DFT results

[rVV10] C₄H₁₂Br₆O₄Ta₂ (No. 2), pressure: 1 GPa: lowest ω_opt(Γ) (< 0 if imaginary) = 31.06 cm-1
[DFT (PBEsol)] SnNi₅P (No. 123): lowest ω_opt(Γ) (< 0 if imaginary) = 134.8 cm-1
[SevenNet-0 (machine-learned potential)] Mo6NiGa (Pm-3): lowest ω_opt(Γ) (< 0 if imaginary) = 124.1 cm-1
[hybrid DFT (HSE06)] NiMoNb₂ (No. 225): lowest ω_opt(Γ) (< 0 if imaginary) = 151.5 cm-1
[GFN1-xTB (tight binding)] WNb₂TaS₈ (No. 187) (remark: doubtful: it relaxed to a cell whose proportions differ from the given one's by over 8%): lowest ω_opt(Γ) (< 0 if imaginary) = -30.30 cm-1
[PET-OMat-S (machine-learned potential)] IrV₂ (No. 139): lowest ω_opt(Γ) (< 0 if imaginary) = 166.6 cm-1
[SevenNet-l3i5 (machine-learned potential)] Mg₅Na (No. 191): lowest ω_opt(Γ) (< 0 if imaginary) = 14.03 cm-1
[SevenNet-0 (machine-learned potential)] Mo₄TaTi (No. 216): lowest ω_opt(Γ) (< 0 if imaginary) = 48.43 cm-1
[rVV10] C₂₂H₁₈O₂ (No. 2), pressure: 1 GPa: lowest ω_opt(Γ) (< 0 if imaginary) = 49.54 cm-1
[DFT (PBEsol)] ZnAu₆La₂ (No. 164): lowest ω_opt(Γ) (< 0 if imaginary) = 45.53 cm-1
[PET-OMAD-S (machine-learned potential)] Pt₃HgMgSi (No. 160): lowest ω_opt(Γ) (< 0 if imaginary) = -44.08 cm-1
[MACE-MPA-0 (machine-learned potential)] PtCaSe₃ (No. 194) (remark: doubtful: it relaxed to a cell whose proportions differ from the given one's by over 8%): lowest ω_opt(Γ) (< 0 if imaginary) = -59.13 cm-1